Computed values

Within HSE06 ΔSCF on r2SCAN geometries, an In atom (with a share of the trapped electrons; neighbours O at 2.12, 2.16 and 2.28 Å; nearest metal Zn at 2.60 Å; 1.79 Å from the defect) at an O vacancy (charge 0; the missing O was bonded to 1 In and 2 Zn; nearest metals Zn at 1.6 Å, In at 1.8 Å, Zn at 2.1 Å, Zn at 3.8 Å and In at 4.0 Å) in amorphous InGaZnO4 of low density (5.24 g/cm³) (remark: not checked against measurements; a learned potential made the glass) is found to have an In 3d BE shift vs. mean In BE of the defect-free film of -0.08 eV.
zinc blende GaN with Li on 12.5% of the cation sites and Nb on 12.5% of the cation sites (stress-free, one quasi-random Ga36Li6Nb6N48 cell) was studied in r2SCAN+rVV10, where its average volume per cation equals 23.38 Å^3.
Within r2SCAN+rVV10, vacancy-compensated Mg-doped HfO₂ (monoclinic, P21/c) with 6.25% Mg on cation sites and 3.12% vacancies on O sites (εxx = εyy = +2% referred to the polar phase's (001) plane, this phase's own lowest-energy orientation, one SQS realization, Hf₃₀Mg₂O₆₂) is found to have an effective coordination of Mg atoms of 5.7, a mean bond distance of Mg to its bonded neighbours of 2.105 Å, an effective coordination of Hf atoms of 6.6, a mean bond distance of Hf to its bonded neighbours of 2.119 Å, an effective coordination of O atoms of 3.4 and a mean bond distance of O to its bonded neighbours of 2.120 Å.
The reaction O-H* + Ru(EtCp)2 → O-Ru(EtCp)* + EtCpH (Ru(EtCp)2 = bis(ethylcyclopentadienyl)ruthenium) at a full inhibitor layer of butanal (bound by butanal + H* → C4H9O*; 3.0 per nm²), less one molecule per cell, on hydroxylated monoclinic ZrO₂(1̄11) facet bearing 4.5 bridging OH groups per square nanometer (1.33 nm² periodic slab model) was studied in r2SCAN+rVV10 (remark: not checked against measurements; an unconfirmed saddle), where its ETS relative to the separated reactants equals 1.35 eV, its transition-state energy relative to the adsorbed state equals 2.49 eV and its ΔE‡ shift of the TS level by the inhibitor (inhibited − uninhibited, best site on each) equals 0.56 eV.
A nearest-neighbor Ga_{Al}–Va_{N} pair in wurtzite AlN (P6₃mc, No. 186) (net charge +1 e) was studied in r²SCAN (remark: such values missed their lab check, which had only other elements), where its initial-state Al 2p core-level binding-energy shift relative to the perfect crystal, averaged over 2 atoms 2.4 Å from the defect center equals 1.16 eV, its Al 2p binding energy shift relative to defect-free bulk in the initial-state approximation (single atom 2.5 Å from the defect centre) equals 1.16 eV, its Al 2p binding energy shift relative to defect-free bulk in the initial-state approximation (single atom 2.9 Å from the defect centre) equals 0.40 eV and its Al 2p binding energy shift relative to defect-free bulk in the initial-state approximation (single atom 3.3 Å from the defect centre) equals 0.37 eV.
Within HSE, BaIrGe₃ (I4mm, No. 107) (relaxed using the r2SCAN functional) is found to have a Fermi velocity averaged over the Fermi surface of 7.44 ×10⁵ m/s.
Within r²SCAN, a nearest-neighbor C_{Si}–P_{Si} pair in alpha-quartz SiO₂ (charge +1, C1 symmetry, local vibrational mode: the highest of 4) (remark: its lab check passed, but had no case like this) is found to have a harmonic isotopic shift Δν relative to ¹²C on ¹³C labeling of the defect's C atom of -39.7 cm^-1 and a ¹⁶O → ¹⁸O isotope shift of the harmonic frequency for an O atom 1.27 Å from the defect C atom of -13.3 cm^-1.
The Tiᵢ defect in tetragonal HfO₂ was studied in HSE (remark: a lower state may be missing; less sure for a partly filled d or f shell; the host's gap may be too narrow; this method missed its lab check), where its (+1/0) CTL above the VBM equals 4.71 eV and its (+1/0) CTL below the CBM equals 1.60 eV.
Within r2SCAN-D4//rev-vdW-DF2, the sublimation Zn4(OtBu)4(Et)4(s) → Zn4(OtBu)4(Et)4(g) (molecular crystal, space group P-1, 2 formula units per primitive cell, an ordered model of a disordered crystal) (remark: the same calculation in rev-vdW-DF2 missed its lab check on differences between like compounds) is found to have a sublimation energy excluding zero-point and thermal contributions of 124.3 kJ/mol, an enthalpy of sublimation at 298 K, estimated as the static sublimation energy minus 2RT of 119.4 kJ/mol and a D4 contribution to ΔE_sub (static) of 94.5 kJ/mol.
Within rev-vdW-DF2, conversion of the ring species cyclo[CH(CH₂CH₃)CH₂CH₂CH₂CH₂]* to cyclo[C(CH₂CH₃)CH₂CH₂CH₂CH₂]* with release of H* onto Co(0001) (remark: not checked against measurements) is found to have a ΔE of reaction with adsorbates at infinite separation of 0.55 eV.
Within r²SCAN, C on O's site in wurtzite ZnO (P63mc) (in its lowest form at each charge) (remark: not checked against measurements) is found to have a relaxation volume in charge state 0 of 2.3 Å^3, a rate of change of formation energy with (001) in-plane biaxial tensile strain at charge 0 of -16 meV/%, a dE_f/dε for uniaxial stress ∥ [100] (ε > 0 in tension, q = 0, min. over orientations) of -16 meV/% and a dE_f/dε for uniaxial stress ∥ [100] (ε > 0 in tension, q = 0, max. over orientations) of 19 meV/%.
H abstraction from adsorbed BH₂OC(CF₃)(CHC(CF₃)(O)), giving BHOC(CF₃)(CHC(CF₃)(O))* + H*, on Cu(111) was studied in rev-vdW-DF2, where its transition-state B–H bond length for the bond being broken equals 1.75 Å, its modulus of the imaginary harmonic frequency of the transition structure on a rigid slab equals 662 cm^-1, its net QTAIM charge on the adsorbate in the transition state equals -1.16 e and its ZPE(TS) − ZPE(reactant state) equals -0.12 eV.
Within HSE06 at r2SCAN's lattice, the Mgᵢ defect in diamond cubic Si (Fd3̄m, No. 227) (charge +2, Td symmetry, atom: the defect's Mg, with 10 Si as neighbours) is found to have a highest single-atom vibrational wavenumber in a 64-site cell with one k-point and all other atoms frozen of 314 cm^-1.
The Fᵢ defect in CoSi (P2₁3, No. 198) was studied in r²SCAN (remark: it's magnetic in only some functionals), where its defect relaxation volume (216-site supercell) equals 16.1 Å^3, its distance from the point-defect atom to the closest silicon atom equals 1.68 Å and its QTAIM charge of the F defect atom equals -0.95 e.
Within B3LYP-D4/C-PCM, the intermediate in the aqueous cleavage of the Si-O bond of Si(CH3)-O at a corner of the cage Si4O6, whose other corners bear H (a cluster model of a low-k organosilicate) by H3PO4 (3 further explicit waters, etchant at 1 mol/L, associative path; at this point: adduct) is found to have a Si–O distance to the leaving group of 1.709 Å.
An O atom (bonded to 2 Ga and 1 Zn at 1.90 to 1.96 Å) in a-InGaZnO (In:Ga:Zn = 1:2:1) (non-defective cell, melt-quench realization 1) was studied in LAK on r2SCAN geometries (remark: such values missed their lab check; a learned potential made the glass), where its ¹⁷O C_Q equals -5.08 MHz.
A neutral Mg atom on Ga's site in clean GaN(000-1)-2×2 with Ga adatoms (1.05 nm² cell) was studied in r2SCAN+rVV10 (remark: this method missed its lab check; may include the trapping of the dopant's carrier; the polar slab has an unscreened field), where its segregation energy from the sixth atomic layer to an adatom's place (negative if favourable) equals -2.36 eV, its segregation energy from the sixth atomic layer to the second atomic layer, negative if favourable equals -1.54 eV and its fourth-layer segregation energy, referenced to the sixth layer, negative if favourable equals -0.27 eV.
Within r2SCAN+rVV10, rock-salt-structured MgO with Mg-site Be substitution (2 in 16 f.u.) (-2% equibiaxial strain in the (001) film plane, single quasirandom cell in space group P1, a ≤ b in the pseudocubic frame) (remark: not checked against measurements) is found to have a unit-cell edge length a of 4.080 Å, a lattice parameter b of 4.096 Å, a c lattice parameter of 4.217 Å, a formula unit volume Vfu of 17.62 Å^3 and a maximum lattice angle deviation from 90° of 0.5 degrees.
An O atom (bonded to 1 In and 2 Ga; 3.29 Å from the defect) at interstitial H (charge +1; as a hydroxyl; nearest metals In at 2.5 Å, Zn at 2.5 Å, Zn at 2.5 Å, Ga at 2.9 Å and In at 3.2 Å) in amorphous In-Ga-Zn oxide (In:Ga:Zn = 1:1:2) was studied in HSE06 on r2SCAN geometries (remark: such values missed their lab check; a learned potential made the glass), where its ¹⁷O C_Q equals 5.31 MHz.
Within PBEsol (partly with r2SCAN force constants) + T-matrix and Boltzmann transport, the Zn_{C} defect in 4H-SiC (4H phase, 1×10²⁰ defects/cm³ on C h sites, +1 charge state, spin moment 3 μB each, excluding scattering by free carriers) (remark: the same calculation in r2SCAN missed its lab check on dopants that give free carriers; leaves out scattering by the defect's spin or reorientation; from a small supercell, whose images affect the defect strongly) is found to have a mode-averaged phonon scattering rate at 2 THz due solely to defect-induced mass disorder of 0.34 ns⁻¹, a mode-averaged phonon scattering rate at 3 THz due solely to defect-induced mass disorder of 2.1 ns⁻¹, a mode-averaged phonon scattering rate at 4 THz due solely to defect-induced mass disorder of 9.7 ns⁻¹, a mode-averaged phonon scattering rate at 6 THz due solely to defect-induced mass disorder of 150 ns⁻¹, a mode-averaged phonon scattering rate at 8 THz due solely to defect-induced mass disorder of 92 ns⁻¹ and a mode-averaged phonon scattering rate at 12 THz due solely to defect-induced mass disorder of 59 ns⁻¹.
Within GGA-PBEsol, randomly distributed Al_Rh substitutional defects in RhAl (Pm3̄m, No. 221) (c = 6.1/100 per lattice site, or 12% relative to Rh sites only) is found to have a closest Rh···Rh contact of 2.93 Å, a closest Rh···Al contact of 2.47 Å and a closest Al···Al contact of 2.60 Å.
the gas-phase dissociative electron attachment e⁻ + SrI2 → SrI⁻ + I was studied in ωB97M-V//ωB97X-D3(BJ) (remark: not checked against measurements), where its thermochemical threshold at 0 K equals 2.37 eV.
the reaction Rh(acac)(CO)2(g) + 1/2 BH3(g) → Rh(s) + 1/2 BH2OC(CH3)(CHC(CH3)(O))(g) + 2 CHCOH(g) + 1/2 CO2(g) (acac: acetylacetonate) was studied in rev-vdW-DF2 (remark: this method missed its lab check, putting depositions too far uphill), where its ΔE_rxn (electronic) equals 4.04 eV, its Gibbs reaction energy at 200 °C, all gases at 1 bar each equals 2.77 eV, its Gibbs reaction energy at 300 °C, all gases at 1 bar each equals 2.53 eV and its Gibbs reaction energy at 400 °C, all gases at 1 bar each equals 2.29 eV.
an isolated system of one neutral silicon atom and one neutral zinc atom (lowest potential curve found, separated-atom asymptote set to zero) was studied in scalar-relativistic CCSD(T) (remark: not checked against measurements), where its pair potential V(r) at r = 1.1 Å equals 40.13 eV, its pair potential V(r) at r = 1.2 Å equals 26.72 eV, its pair potential V(r) at r = 1.3 Å equals 17.90 eV, its pair potential V(r) at r = 1.4 Å equals 11.87 eV, its pair potential V(r) at r = 1.5 Å equals 7.697 eV and its pair potential V(r) at r = 1.6 Å equals 4.793 eV.